1. rhombohedral BeBON (R3m): GW (G0W0 from r²SCAN) calculated E_gap 7.60 eV
2. tetragonal K2In2BiSb (P4/nmm): PBEsol bulk elastic modulus 20 GPa